{"compound": "H3PO4-induced Ti–N bond rupture in the oxidized titanium nitride surface model TiF3-NH2 under aqueous conditions", "system": "extra explicit waters: 3, etchant: 1 M, path: new group binds to the metal first", "method": "PBE0-D3(BJ)/SMD//B3LYP-D4", "remark": "this method missed its lab check; includes the metal's uptake of water; the metal may hold too few waters", "relative Gibbs energy of the pre-reactive complex (25 °C, separated reactants as zero) [kJ/mol]": -89.7, "ΔG_TS1 relative to the sum of the isolated reactants (Ti–O bond making, T = 25 °C) [kJ/mol]": -66.2, "free-energy difference at 25 °C (first intermediate, with the bond intact and a non-water entering group attached to the metal, minus separated reactants) [kJ/mol]": -76.2, "relative free energy of the second transition structure (H transfer) at 25 °C, with the sum of the isolated reactants set to zero [kJ/mol]": -66.2, "Gibbs free energy of the second intermediate (bond intact, new non-water ligand on the metal) relative to the separated reactants at 25 °C [kJ/mol]": -110.7, "relative Gibbs energy of TS3 (Ti-N scission and H transfer, 25 °C, separated reactants = 0) [kJ/mol]": -64.7}
{"compound": "the aqueous cleavage of the Al-As bond of Al(OH)2(H2O)-AsH2 (a cluster model of AlAs) by water", "system": "3 further explicit waters, in pure water, hydrolysis", "method": "ωB97M-V/C-PCM//B3LYP-D4", "remark": "this method missed its lab check; includes the metal's uptake of water; the metal may hold too few waters", "relative Gibbs energy of the pre-reactive complex (25 °C, separated reactants as zero) [kJ/mol]": -23.2, "first transition-state Gibbs energy relative to separated reactants for Al–As bond breaking at 25 °C [kJ/mol]": 18.4, "Gibbs energy of the intermediate relative to the separated reactants, with the bond broken and no new group other than water on the metal, 25 °C [kJ/mol]": 7.4, "relative Gibbs energy of the post-reaction complex (25 °C, separated reactants as zero) [kJ/mol]": -79.7}
{"compound": "Zr–O bond cleavage in Zr(OH)2F-OZr(OH)3 (a cluster model of ZrO2) by HF together with H3O⁺ in aqueous solution", "system": "explicit solvation by 3 extra waters, 1 molar etchant in preassociated form, bond from metal to entering group formed first", "method": "PBE0-D3(BJ)/SMD//B3LYP-D4", "remark": "this method missed its lab check; includes the metal's uptake of water; the metal may hold too few waters; forms with a further bridge, which can be much lower, were left out", "relative Gibbs energy of the pre-reactive complex (25 °C, separated reactants as zero) [kJ/mol]": -107.6, "Gibbs energy ΔG at 25 °C of transition state 2 (2 hydrogen transfers) referenced to infinitely separated reactants [kJ/mol]": -106.8, "free energy of the third transition state (Zr-O bond breaking) with respect to the isolated reactants at 25 °C [kJ/mol]": -93.5}
{"compound": "Si(OH)F2-CH2SiH3 (SiC or SiCO model cluster), Si-C bond cleavage by two HF in water", "system": "3 extra explicit H2O, [preassociated etchant] = 1 M, associative mechanism", "method": "PBE0-D3(BJ)/SMD//B3LYP-D4", "remark": "this method missed its lab check", "relative Gibbs energy of the pre-reactive complex (25 °C, separated reactants as zero) [kJ/mol]": 24.0, "relative Gibbs free energy of TS1 (Si-F bond forming and 4 H transfers, 25 °C, separated reactants set to zero) [kJ/mol]": 49.5, "G_rel of the 1st intermediate (adduct, T = 25 °C, referenced to separated reactants) [kJ/mol]": 27.8, "G_rel of the second TS (H transfer and Si–F bond formation, 25 °C, zero at the isolated reactants) [kJ/mol]": 63.4, "Gibbs free energy change from the separated reactants to the second intermediate, an adduct, at 25 °C [kJ/mol]": 48.3, "Gibbs energy of the third transition state relative to the separated reactants (Si-C breaks and 3 H transfers, 25 °C) [kJ/mol]": 143.2}
{"compound": "Ge–O bond cleavage in Ge(OGeH3)(OH)2-OGeH3 (a cluster model of GeO2) by HF together with H3O⁺ in aqueous solution", "system": "3 extra explicit H2O, [preassociated etchant] = 1 M, associative mechanism", "method": "PBE0-D3(BJ)/SMD//B3LYP-D4", "remark": "this method missed its lab check", "relative Gibbs energy of the pre-reactive complex (25 °C, separated reactants as zero) [kJ/mol]": 11.5, "Gibbs free energy of the first transition state (Ge-F bond formation and H transfer) relative to the separated reactants at 25 °C [kJ/mol]": 33.7, "G_rel of the 1st intermediate (adduct, T = 25 °C, referenced to separated reactants) [kJ/mol]": 8.4, "Gibbs free energy change from the separated reactants to the second intermediate, an adduct, at 25 °C [kJ/mol]": 6.5, "free energy of the second transition state (Ge–O bond breaking) relative to the isolated reactants at 25 °C [kJ/mol]": 15.0, "relative Gibbs energy of the post-reaction complex (25 °C, separated reactants as zero) [kJ/mol]": 5.0}
{"compound": "the aqueous cleavage of the Si-H bond of Si(SiH3)(SnH3)(OH)-H (a cluster model of SiGeSn) by HF2⁻", "system": "3 further explicit waters, etchant at 1 mol/L, associative path", "method": "ωB97M-V/SMD//B3LYP-D4", "remark": "this method missed its lab check", "relative Gibbs energy of the pre-reactive complex (25 °C, separated reactants as zero) [kJ/mol]": 17.5, "ΔG_TS1 relative to the sum of the isolated reactants (Si–F bond making, T = 25 °C) [kJ/mol]": 55.7, "relative Gibbs energy of the intermediate adduct (25 °C, separated reactants taken as zero) [kJ/mol]": 17.5, "Gibbs energy change from the separated reactants to transition state 2 (Si–H bond scission accompanied by hydrogen transfer) at 25 °C [kJ/mol]": 54.0, "relative Gibbs energy of the post-reaction complex (25 °C, separated reactants as zero) [kJ/mol]": -63.8}
{"compound": "aqueous reaction of H3PO4 with Si(NH2)3–NH2 (a molecular model of silicon nitride) to cleave the Si–N linkage", "system": "1 extra explicit H2O, etchant concentration 1 mol/L, stepwise via adduct", "method": "r2SCAN-D4/SMD//B3LYP-D4", "remark": "this method missed its lab check", "relative Gibbs energy of the pre-reactive complex (25 °C, separated reactants as zero) [kJ/mol]": -36.6, "Gibbs free energy of the first transition state (Si-O bond formation and H transfer) relative to the separated reactants at 25 °C [kJ/mol]": -13.0, "relative Gibbs energy of the intermediate adduct (25 °C, separated reactants taken as zero) [kJ/mol]": -100.3, "free energy of the second transition state (Si–N bond breaking) relative to the isolated reactants at 25 °C [kJ/mol]": -56.9, "relative Gibbs energy of the post-reaction complex (25 °C, separated reactants as zero) [kJ/mol]": -142.7}
{"compound": "splitting of the silicon model compound Si(SiH3)3-SiH3 at the Si-Si bond by the NH2O⁻ anion in water", "system": "3 additional explicit H₂O, etchant at 1 mol L⁻¹, associative reaction path", "method": "r2SCAN-D4/SMD//B3LYP-D4", "remark": "this method missed its lab check", "relative Gibbs energy of the pre-reactive complex (25 °C, separated reactants as zero) [kJ/mol]": 27.6, "ΔG_TS1 relative to the sum of the isolated reactants (Si–O bond making, T = 25 °C) [kJ/mol]": 36.8, "G_rel of the 1st intermediate (adduct, T = 25 °C, referenced to separated reactants) [kJ/mol]": 23.3, "free energy of the Si–Si cleavage transition state TS2 at 25 °C relative to the reactants at infinite separation [kJ/mol]": 93.6, "ΔG(IM2) relative to isolated reactants (bond cleaved, new group on central atom, T = 25 °C) [kJ/mol]": 75.2, "Gibbs free energy of TS3 (H transfer) relative to the separated reactants at 25 °C [kJ/mol]": 89.1}
{"compound": "aqueous cleavage of the Si-O bond of Si-OH at a bridgehead of the cage Si(OSiH2O)3SiH (a cluster model of SiO2) by water (helped by H3PO4)", "system": "3 additional explicit H₂O, etchant at 1 mol L⁻¹, associative reaction path", "method": "PBE0-D3(BJ)/SMD//B3LYP-D4", "remark": "this method missed its lab check", "relative Gibbs energy of the pre-reactive complex (25 °C, separated reactants as zero) [kJ/mol]": 11.1, "ΔG_TS1 relative to the sum of the isolated reactants (Si–O bond making, T = 25 °C) [kJ/mol]": 70.4, "relative Gibbs energy of the intermediate adduct (25 °C, separated reactants taken as zero) [kJ/mol]": 59.7, "ΔG_TS2 (Si-O breaking + 2 H transfers, T = 25 °C, relative to the free reactants) [kJ/mol]": 73.0, "relative Gibbs energy of the post-reaction complex (25 °C, separated reactants as zero) [kJ/mol]": 24.3}
{"compound": "aqueous cleavage of the Si-Si bond of SiH2(NH2)-SiH3 (a cluster model of silicon-rich nitride) by F⁻", "system": "3 additional explicit H₂O, etchant at 1 mol L⁻¹, associative reaction path", "method": "ωB97M-V/SMD//B3LYP-D4", "remark": "this method missed its lab check", "relative Gibbs energy of the pre-reactive complex (25 °C, separated reactants as zero) [kJ/mol]": 32.0, "ΔG_TS1 relative to the sum of the isolated reactants (Si–F bond making, T = 25 °C) [kJ/mol]": 46.6, "G_rel of the 1st intermediate (adduct, T = 25 °C, referenced to separated reactants) [kJ/mol]": 34.2, "relative free energy of the second transition structure (H transfer) at 25 °C, with the sum of the isolated reactants set to zero [kJ/mol]": 50.7, "Gibbs free energy change from the separated reactants to the second intermediate, an adduct, at 25 °C [kJ/mol]": 35.8, "relative Gibbs energy of the third transition state (Si-O bond formation, 25 °C, separated reactants = 0) [kJ/mol]": 66.8}
{"compound": "aqueous HF2⁻ attack on the Sn-O bond joining Sn(CH3)(OH)2 and OSn(OH)2CH3 in a tin-oxo resist cluster model", "system": "extra explicit waters: 3, etchant: 1 M, path: new group binds to the metal first", "method": "LC-ωPBE-D3(BJ)/SMD//B3LYP-D4", "remark": "this method missed its lab check; includes the metal's uptake of water; the metal may hold too few waters; forms with a further bridge, which can be much lower, were left out", "relative Gibbs energy of the pre-reactive complex (25 °C, separated reactants as zero) [kJ/mol]": 2.0, "free-energy difference at 25 °C (first intermediate, with the bond intact and a non-water entering group attached to the metal, minus separated reactants) [kJ/mol]": -38.5, "Gibbs free energy change ΔG on going from the separated reactants to the second TS (Sn–F bond formation) at 25 °C [kJ/mol]": -14.9, "Gibbs free energy of the second intermediate (bond intact, new non-water ligand on the metal) relative to the separated reactants at 25 °C [kJ/mol]": -56.4, "free energy of the third transition state (Sn-O bond breaking) with respect to the isolated reactants at 25 °C [kJ/mol]": -28.7, "relative Gibbs energy of the post-reaction complex (25 °C, separated reactants as zero) [kJ/mol]": -40.9}
{"compound": "Si-O bond cleavage of Si(OH)3-OB(OH)2 (borosilicate glass cluster) by two HF in aqueous solution", "system": "3 extra explicit H2O, [preassociated etchant] = 1 M, associative mechanism", "method": "PBE0-D3(BJ)/SMD//B3LYP-D4", "remark": "this method missed its lab check", "relative Gibbs energy of the pre-reactive complex (25 °C, separated reactants as zero) [kJ/mol]": 18.0, "relative Gibbs free energy of TS1 (Si-F bond forming and 3 H transfers, 25 °C, separated reactants set to zero) [kJ/mol]": 55.8, "G_rel of the 1st intermediate (adduct, T = 25 °C, referenced to separated reactants) [kJ/mol]": 35.8, "Gibbs free energy change from the separated reactants to the second intermediate, an adduct, at 25 °C [kJ/mol]": 35.9, "free energy of the third transition state (Si-O bond breaking) with respect to the isolated reactants at 25 °C [kJ/mol]": 46.1, "relative Gibbs energy of the post-reaction complex (25 °C, separated reactants as zero) [kJ/mol]": 6.2}
{"compound": "the aqueous cleavage of the Sn-O bond of Sn(OH)F2-OSn(OH)3 (a cluster model of SnO2) by HF", "system": "3 further explicit waters, etchant at 1 mol/L, a path on which the metal first binds the new group", "method": "LC-ωPBE-D3(BJ)/SMD//B3LYP-D4", "remark": "this method missed its lab check; includes the metal's uptake of water; the metal may hold too few waters; forms with a further bridge, which can be much lower, were left out", "relative Gibbs energy of the pre-reactive complex (25 °C, separated reactants as zero) [kJ/mol]": -116.0, "ΔG_TS1 relative to the sum of the isolated reactants (Sn–F bond making, T = 25 °C) [kJ/mol]": -74.4, "Gibbs free energy of the intermediate (bond intact, new non-water ligand on the metal) relative to the separated reactants at 25 °C [kJ/mol]": -160.7, "free energy of the second transition state (Sn–O bond breaking) relative to the isolated reactants at 25 °C [kJ/mol]": -95.3, "relative Gibbs energy of the post-reaction complex (25 °C, separated reactants as zero) [kJ/mol]": -131.6}
{"compound": "aqueous Si(OH)F2-OSiH3 + H3PO4 reaction (Si–O cleavage, SiO2 cluster model)", "system": "6 additional explicit H₂O, etchant at 1 mol L⁻¹, associative reaction path", "method": "LC-ωPBE-D3(BJ)/SMD//B3LYP-D4", "remark": "this method missed its lab check", "relative Gibbs energy of the pre-reactive complex (25 °C, separated reactants as zero) [kJ/mol]": 14.4, "ΔG_TS1 relative to the sum of the isolated reactants (Si–O bond making, T = 25 °C) [kJ/mol]": 30.1, "G_rel of the 1st intermediate (adduct, T = 25 °C, referenced to separated reactants) [kJ/mol]": 22.1, "Gibbs free energy change from the separated reactants to the second intermediate, an adduct, at 25 °C [kJ/mol]": 51.4, "relative Gibbs energy of the post-reaction complex (25 °C, separated reactants as zero) [kJ/mol]": 34.8}
{"compound": "cleavage by OH⁻ with N(CH3)4⁺ of the Si–N bond of Si(OSiH3)2(NH2)–NHSiH3, a silicon oxynitride cluster, in aqueous medium", "system": "3 extra explicit H2O, [preassociated etchant] = 1 M, associative mechanism", "method": "PBE0-D3(BJ)/SMD//B3LYP-D4", "remark": "this method missed its lab check", "relative Gibbs energy of the pre-reactive complex (25 °C, separated reactants as zero) [kJ/mol]": 26.8, "ΔG_TS1 relative to the sum of the isolated reactants (Si–O bond making, T = 25 °C) [kJ/mol]": 46.4, "relative Gibbs energy of the intermediate adduct (25 °C, separated reactants taken as zero) [kJ/mol]": 3.3, "ΔG_TS2 (Si-N breaking + 2 H transfers, T = 25 °C, relative to the free reactants) [kJ/mol]": 30.0, "relative Gibbs energy of the post-reaction complex (25 °C, separated reactants as zero) [kJ/mol]": -37.7}
{"compound": "Si–Si bond-breaking reaction in H2O solution between the OH⁻ anion and a corner SiH-Si unit of the H-saturated Si10 cage representing a silicon (111) facet", "system": "3 additional explicit H₂O, etchant at 1 mol L⁻¹, associative reaction path", "method": "ωB97M-V/C-PCM//B3LYP-D4", "remark": "this method missed its lab check", "relative Gibbs energy of the pre-reactive complex (25 °C, separated reactants as zero) [kJ/mol]": 38.4, "ΔG_TS1 relative to the sum of the isolated reactants (Si–O bond making, T = 25 °C) [kJ/mol]": 54.5, "G_rel of the 1st intermediate (adduct, T = 25 °C, referenced to separated reactants) [kJ/mol]": 23.6, "ΔG(IM2) relative to isolated reactants (bond cleaved, new group on central atom, T = 25 °C) [kJ/mol]": 18.1, "Gibbs free energy of TS3 (H transfer) relative to the separated reactants at 25 °C [kJ/mol]": 47.9, "relative Gibbs energy of the post-reaction complex (25 °C, separated reactants as zero) [kJ/mol]": -47.1}
{"compound": "the aqueous cleavage of the W-O bond of WO2(OH)-OWO2OH (a cluster model of WO3) by HF2⁻", "system": "2 further explicit waters, etchant at 1 mol/L, a path on which the metal first binds the new group", "method": "PBE0-D3(BJ)/SMD//B3LYP-D4", "remark": "this method missed its lab check; includes the metal's uptake of water; the metal may hold too few waters; forms with a further bridge, which can be much lower, were left out", "relative Gibbs energy of the pre-reactive complex (25 °C, separated reactants as zero) [kJ/mol]": -40.9, "ΔG_TS1 relative to the sum of the isolated reactants (W–F bond making, T = 25 °C) [kJ/mol]": -23.1, "free-energy difference at 25 °C (first intermediate, with the bond intact and a non-water entering group attached to the metal, minus separated reactants) [kJ/mol]": -58.0, "G_rel of the second TS (H transfer and W–F bond formation, 25 °C, zero at the isolated reactants) [kJ/mol]": -32.4, "Gibbs free energy of the second intermediate (bond intact, new non-water ligand on the metal) relative to the separated reactants at 25 °C [kJ/mol]": -73.6, "relative Gibbs energy of the post-reaction complex (25 °C, separated reactants as zero) [kJ/mol]": -54.6}
{"compound": "aqueous cleavage of the Si-Si bond of SiH(OSiH3)(SiH3)-SiH3 (a cluster model of silicon's native oxide) by HF with H3O⁺", "system": "microsolvated by 3 additional H2O, c(preassociated etchant) = 1 mol/L, direct path without an adduct", "method": "r2SCAN-D4/SMD//B3LYP-D4", "remark": "this method missed its lab check", "relative Gibbs energy of the pre-reactive complex (25 °C, separated reactants as zero) [kJ/mol]": 35.4, "transition-state free energy relative to infinitely separated reactants at 25 °C (Si–F bond forms as Si–Si bond breaks, with 4 H transfers) [kJ/mol]": 127.7, "relative Gibbs energy of the post-reaction complex (25 °C, separated reactants as zero) [kJ/mol]": -68.6}
{"compound": "the aqueous cleavage of the Ge-O bond of Ge(GeH3)(OH)2-OGeH3 (a cluster model of germanium's native oxide) by HF with H3O⁺", "system": "3 further explicit waters, etchant at 1 mol/L, its parts already together, associative path", "method": "r2SCAN-D4/SMD//B3LYP-D4", "remark": "this method missed its lab check", "relative Gibbs energy of the pre-reactive complex (25 °C, separated reactants as zero) [kJ/mol]": 12.0, "Gibbs free energy of the first transition state (Ge-F bond formation and H transfer) relative to the separated reactants at 25 °C [kJ/mol]": 27.7, "G_rel of the 1st intermediate (adduct, T = 25 °C, referenced to separated reactants) [kJ/mol]": 2.2, "relative free energy of the second transition structure (H transfer) at 25 °C, with the sum of the isolated reactants set to zero [kJ/mol]": 10.0, "Gibbs free energy change from the separated reactants to the second intermediate, an adduct, at 25 °C [kJ/mol]": 12.9, "free energy of the third transition state (Ge-O bond breaking) with respect to the isolated reactants at 25 °C [kJ/mol]": 20.0}
{"compound": "aqueous-phase oxidation of the Si-Si bond of SiF3-Si(GeH3)3 (SiGe cluster model) by PAA", "system": "multistep oxidation in 1 M etchant with 3 extra explicit solvent waters", "method": "ωB97M-V/SMD//B3LYP-D4", "remark": "this method missed its lab check", "relative Gibbs energy of the pre-reactive complex (25 °C, separated reactants as zero) [kJ/mol]": 26.6, "Gibbs free energy of the first transition state (Si-O bond formation and H transfer) relative to the separated reactants at 25 °C [kJ/mol]": 38.4, "relative Gibbs energy of the intermediate adduct (25 °C, separated reactants taken as zero) [kJ/mol]": 30.2, "second transition-state free energy at 25 °C for silicon–oxygen bond formation with hydrogen transfer and cleavage of the Si–Si and O–O bonds, referenced to infinitely separated reactants [kJ/mol]": 48.1, "relative Gibbs energy of the post-reaction complex (25 °C, separated reactants as zero) [kJ/mol]": -491.3}
{"compound": "aqueous oxidation of the Si-Sb bond of Si(OH)3-SbH2 (a cluster model of antimony-doped silicon) by peracetic acid", "system": "3 extra explicit waters, c(etchant) = 1 mol/L, oxidation in one step", "method": "ωB97M-V/SMD//B3LYP-D4", "remark": "this method missed its lab check", "relative Gibbs energy of the pre-reactive complex (25 °C, separated reactants as zero) [kJ/mol]": 21.5, "G_TS − G_reactants (separated reactants) for forming Si-O and Sb-O, breaking Si-Sb and O-O and transferring H, at 25 °C [kJ/mol]": 74.1, "relative Gibbs energy of the post-reaction complex (25 °C, separated reactants as zero) [kJ/mol]": -425.7}
{"compound": "cleavage of the Ge–Ge bond in Ge(OH)2F-GeH3 (Ge cluster model) by HF in aqueous solution", "system": "3 additional explicit H₂O, etchant at 1 mol L⁻¹, associative reaction path", "method": "ωB97M-V/C-PCM//B3LYP-D4", "remark": "this method missed its lab check", "relative Gibbs energy of the pre-reactive complex (25 °C, separated reactants as zero) [kJ/mol]": 20.4, "relative Gibbs free energy of TS1 (Ge-F bond forming and 2 H transfers, 25 °C, separated reactants set to zero) [kJ/mol]": 48.0, "G_rel of the 1st intermediate (adduct, T = 25 °C, referenced to separated reactants) [kJ/mol]": 8.3, "ΔG(separated reactants → TS2) at 25 °C (H transfer with Ge–Ge bond breaking) [kJ/mol]": 177.2, "ΔG(IM2) relative to isolated reactants (bond cleaved, new group on central atom, T = 25 °C) [kJ/mol]": 172.7, "relative Gibbs energy of the post-reaction complex (25 °C, separated reactants as zero) [kJ/mol]": 29.8}
{"compound": "H3PO4-promoted aqueous Ge-Ge hydrolysis in germanium modeled as the GeH(OH)2-GeH3 cluster", "system": "3 extra explicit H2O, [etchant] = 1 M, direct route, no adduct", "method": "LC-ωPBE-D3(BJ)/SMD//B3LYP-D4", "remark": "this method missed its lab check", "relative Gibbs energy of the pre-reactive complex (25 °C, separated reactants as zero) [kJ/mol]": 11.2, "ΔG‡ relative to separated reactants at 25 °C (TS1: Ge–O forming, Ge–Ge breaking, H transfer) [kJ/mol]": 164.4, "intermediate free energy referenced to the free reactants (bond broken, entering group bonded to the centre, 25 °C) [kJ/mol]": 157.4, "Gibbs energy ΔG at 25 °C of transition state 2 (2 hydrogen transfers) referenced to infinitely separated reactants [kJ/mol]": 154.0, "relative Gibbs energy of the post-reaction complex (25 °C, separated reactants as zero) [kJ/mol]": 11.9}
{"compound": "aqueous cleavage of the Si-H bond of SiH-H on an edge of a ten-atom cage cut from silicon and capped with H, as on a (100) face (a cluster model of silicon) by HF with H3O⁺", "system": "microsolvated by 3 additional H2O, c(preassociated etchant) = 1 mol/L, direct path without an adduct", "method": "LC-ωPBE-D3(BJ)/SMD//B3LYP-D4", "remark": "this method missed its lab check", "relative Gibbs energy of the pre-reactive complex (25 °C, separated reactants as zero) [kJ/mol]": 29.9, "transition-state Gibbs energy with respect to the separated reactants at 25 °C (Si-F bond forming, Si-H bond breaking, 3 hydrogen transfers) [kJ/mol]": 100.4, "relative Gibbs energy of the post-reaction complex (25 °C, separated reactants as zero) [kJ/mol]": -34.6}
{"compound": "aqueous cleavage of the Si-Si bond of SiH(OSiH3)2-SiH3 (a cluster model of silicon's native oxide) by HF2⁻ with NH4⁺", "system": "3 extra explicit H2O, [preassociated etchant] = 1 M, associative mechanism", "method": "ωB97M-V/SMD//B3LYP-D4", "remark": "this method missed its lab check", "relative Gibbs energy of the pre-reactive complex (25 °C, separated reactants as zero) [kJ/mol]": 39.2, "relative Gibbs free energy of TS1 (Si-F bond forming and 2 H transfers, 25 °C, separated reactants set to zero) [kJ/mol]": 54.9, "relative Gibbs energy of the intermediate adduct (25 °C, separated reactants taken as zero) [kJ/mol]": 35.6, "Gibbs free energy of TS2 (Si–Si cleavage with 2 H transfers) relative to the separated reactants at 25 °C [kJ/mol]": 72.9, "relative Gibbs energy of the post-reaction complex (25 °C, separated reactants as zero) [kJ/mol]": -121.4}
{"compound": "H3PO4-assisted hydrolysis of the Si–Si bond in the silicon cluster model SiH2(OH)-SiH3 in aqueous solution", "system": "3 extra explicit H2O, [etchant] = 1 M, direct route, no adduct", "method": "PBE0-D3(BJ)/SMD//B3LYP-D4", "remark": "this method missed its lab check", "relative Gibbs energy of the pre-reactive complex (25 °C, separated reactants as zero) [kJ/mol]": 9.5, "transition-state free energy relative to infinitely separated reactants at 25 °C (Si–O bond forms as Si–Si bond breaks, with 3 H transfers) [kJ/mol]": 110.4, "relative Gibbs energy of the post-reaction complex (25 °C, separated reactants as zero) [kJ/mol]": -66.9}
{"compound": "aqueous-phase Si–H scission by HF2⁻ in the SiH(SiH3)F-H cluster model of Si", "system": "3 additional explicit H₂O, etchant at 1 mol L⁻¹, associative reaction path", "method": "PBE0-D3(BJ)/SMD//B3LYP-D4", "remark": "this method missed its lab check", "relative Gibbs energy of the pre-reactive complex (25 °C, separated reactants as zero) [kJ/mol]": 24.9, "relative Gibbs energy of the intermediate adduct (25 °C, separated reactants taken as zero) [kJ/mol]": 13.7, "Gibbs energy of the second transition state relative to the separated reactants (Si-O forms, Si-H breaks and H transfer, 25 °C) [kJ/mol]": 51.7, "relative Gibbs energy of the post-reaction complex (25 °C, separated reactants as zero) [kJ/mol]": -75.2}
{"compound": "aqueous cleavage of the Si-Ge bond of SiH-Ge at a corner of a ten-atom cage cut from silicon and capped with H, as on a (111) face, with Si elsewhere (a cluster model of SiGe) by water", "system": "pure water, 3 explicit water molecules added, via the associative pathway", "method": "LC-ωPBE-D3(BJ)/SMD//B3LYP-D4", "remark": "this method missed its lab check", "relative Gibbs energy of the pre-reactive complex (25 °C, separated reactants as zero) [kJ/mol]": 16.6, "relative Gibbs free energy of TS1 (Si-O bond forming and 2 H transfers, 25 °C, separated reactants set to zero) [kJ/mol]": 116.7, "G_rel of the 1st intermediate (adduct, T = 25 °C, referenced to separated reactants) [kJ/mol]": 106.2, "ΔG(IM2) relative to isolated reactants (bond cleaved, new group on central atom, T = 25 °C) [kJ/mol]": 127.6, "Gibbs free energy of TS3 (2 H transfers) relative to the separated reactants at 25 °C [kJ/mol]": 124.0, "relative Gibbs energy of the post-reaction complex (25 °C, separated reactants as zero) [kJ/mol]": 0.8}
{"compound": "aqueous etch step in which water breaks the Ge-O bond of Ge(OH)3-OSiH3 (cluster model for SiGe oxide)", "system": "pure water, 2 explicit water molecules added, via the associative pathway", "method": "ωB97M-V/C-PCM//B3LYP-D4", "remark": "this method missed its lab check", "relative Gibbs energy of the pre-reactive complex (25 °C, separated reactants as zero) [kJ/mol]": 13.9, "G_rel of the 1st intermediate (adduct, T = 25 °C, referenced to separated reactants) [kJ/mol]": 26.7, "Gibbs free energy change from the separated reactants to the second intermediate, an adduct, at 25 °C [kJ/mol]": 64.1, "Gibbs free energy of TS3 (2 H transfers) relative to the separated reactants at 25 °C [kJ/mol]": 69.5, "Gibbs free energy change for forming the third intermediate (adduct) from the isolated reactants at 25 °C [kJ/mol]": 41.5, "relative Gibbs energy of the post-reaction complex (25 °C, separated reactants as zero) [kJ/mol]": 26.5}
{"compound": "the aqueous cleavage of the Si-C bond of SiF3-C≡CH (a cluster model of a low-k film, as made or after a plasma) by acid hydrolysis with H3O⁺", "system": "3 further explicit waters, etchant at 1 mol/L, associative path", "method": "PBE0-D3(BJ)/SMD//B3LYP-D4", "remark": "this method missed its lab check; probably too high, as the hydronium must stay beside the bond", "relative Gibbs energy of the pre-reactive complex (25 °C, separated reactants as zero) [kJ/mol]": 34.7, "relative Gibbs free energy of TS1 (Si-O bond forming and 2 H transfers, 25 °C, separated reactants set to zero) [kJ/mol]": 84.8, "relative Gibbs energy of the intermediate adduct (25 °C, separated reactants taken as zero) [kJ/mol]": 51.0, "G_rel(TS2) at 25 °C (Si–C bond rupture and H transfer, separated reactants = 0) [kJ/mol]": 117.8, "relative Gibbs energy of the post-reaction complex (25 °C, separated reactants as zero) [kJ/mol]": -19.7}
{"compound": "scission of the Si-N bond of Si(NH2)(OH)2-NH2 (a Si3N4 model cluster) by H2F3⁻ in aqueous solution", "system": "3 additional explicit H₂O, etchant at 1 mol L⁻¹, associative reaction path", "method": "r2SCAN-D4/SMD//B3LYP-D4", "remark": "this method missed its lab check", "relative Gibbs energy of the pre-reactive complex (25 °C, separated reactants as zero) [kJ/mol]": -26.7, "Gibbs free energy of the first transition state (Si-F bond formation and H transfer) relative to the separated reactants at 25 °C [kJ/mol]": 6.7, "G_rel of the 1st intermediate (adduct, T = 25 °C, referenced to separated reactants) [kJ/mol]": -48.7, "Gibbs free energy change from the separated reactants to the second intermediate, an adduct, at 25 °C [kJ/mol]": -51.3, "Gibbs energy of the Si–N cleavage/H-transfer transition state TS2 at 25 °C relative to the reactants at infinite separation [kJ/mol]": -34.7, "relative Gibbs energy of the post-reaction complex (25 °C, separated reactants as zero) [kJ/mol]": -82.4}
{"compound": "aqueous acid attack by H3O⁺ on cluster-modeled CdSe (Cd(OH)(H2O)2-SeH) with hydrolytic Cd-Se bond rupture", "system": "hydrolytic pathway, 1 M etchant, 3 added explicit waters", "method": "r2SCAN-D4/SMD//B3LYP-D4", "remark": "this method missed its lab check; includes the metal's uptake of water; the metal may hold too few waters", "relative Gibbs energy of the pre-reactive complex (25 °C, separated reactants as zero) [kJ/mol]": -52.4, "relative Gibbs energy of the post-reaction complex (25 °C, separated reactants as zero) [kJ/mol]": -10.7}